Simulation summary

PET-OMat-S (machine-learned potential) predicts that ordered InP₀.₅As₀.₅ (space group R3m) ((0001) biaxial strain, ε = +1.5%) has a volume of 28.7 Å³/atom.
GGA-PBEsol gives GaAl6N7 (space group R3m) (-0.5% biaxial strain in the (0001) plane) a volume of 10.5 Å³/atom.